Crystal, Theory, Remark, Calculated electronic gap counting tail states [eV]
melt-quenched amorphous Al₁₈.₇La₉.₇Si₅.₂Ta₃.₇O₆₂.₅, DFT-HSE06, a learned potential made the glass, 5.34